Simulation summary

orthorhombic IrCo2Al in Immm
functional: PET-OMat-S (machine-learned potential)
remark: without LO-TO splitting
ω_max(Γ): 370 1/cm